## O8 Si2 Ti1 W1 [Imm2]
HISS results
remark: doubtful: the cell and its end members may not have kept one structure
energy of mixing ΔE<sub>mix</sub> (reference states: WSiO<sub>4</sub> and TiSiO<sub>4</sub>, both in space group I41md): -59.38 meV per atom

## Al1 As6 Ga4 Sc1 [P3m1]
DFT-PBEsol results
calculated smallest valence-to-conduction band gap at the same k-point: 0.744 eV

## Al1 Ru7 [Fmm2]
DFT (LDA) results
D(E) averaged from about 0.2 eV below to about 0.2 eV above E<sub>F</sub>: 0.905 states/eV per atom

## ordered AlP<sub>0.25</sub>As<sub>0.75</sub> [R3m]
DFT-r2SCAN results
ΔE<sub>f</sub>: -0.66 eV atom⁻¹

## CrFeF6 [R-3]
mTASK results
remark: not the ground state
calculated bandgap energy: 2.35 eV

## MgLaSn [I4/mmm]
DFT-r2SCAN results
ΔE<sub>f</sub>: -0.71 eV atom⁻¹

## Hf1 P2 V3 [I4mm], +1.5% biaxial strain in the (110) plane, other dimensions held
MS-B86bl results
D(E) averaged from about 0.2 eV below to about 0.2 eV above E<sub>F</sub>: 0.737 states/eV per atom
ΔE vs. the undeformed cell: 8.812 meV per atom
half-trace of the in-plane stress tensor (compression negative): 6.783 GPa

## CdZn3W4O16 [P2], +2% biaxial strain in the (100) plane
HISS results
calculated smallest valence-to-conduction band gap at the same k-point: 5.304 eV

## Ag2 Ca1 In1 [Fm-3m], on the lattice of YAg2In
AM05 results
remark: doubtful
Fermi velocity averaged over the Fermi surface: 7.964 10⁵ m/s

## Ag2GaInS4 [I-4]
PET-OMAD-S (machine-learned potential) results
remark: without LO-TO splitting
highest phonon wavenumber at q = 0 (without LO–TO splitting): 333 1/cm

## Ca4Zn4S5Se3 [P3m1]
DFT-PBEsol results
volume per atom: 25.4 Å³/atom

## Cd2 O4 Pb1 [C2/m]
WC results
orientationally averaged effective hole mass (harmonic average): 1.176 m0

## Ga2Al3PBi4 [R3m]
PET-OMat-S (machine-learned potential) results
VRH shear modulus G: 22.92 GPa
Hill Young's modulus E<sub>H</sub>: 57.98 GPa
elastic stiffness coefficient c<sub>11</sub>: 74.19 GPa
elastic stiffness coefficient c<sub>12</sub>: 26.53 GPa
elastic stiffness coefficient c<sub>13</sub>: 21.36 GPa
elastic stiffness coefficient c<sub>33</sub>: 83.38 GPa

## B1 Ga2 In1 P4 [R3m]
MACE-MPA-0 (machine-learned potential) results
remark: without LO-TO splitting
highest phonon wavenumber at q = 0 (without LO–TO splitting): 577 1/cm

## Ba4BiTe2Br [I4/mmm], on the lattice of Sr4BiTe2Br
DFT-PBEsol results
calculated bandgap energy: 0.00 eV

## CaSc2Ni3 [P4/mmm]
optB88-vdW results
D(E) averaged from about 0.2 eV below to about 0.2 eV above E<sub>F</sub>: 0.672 states/eV per atom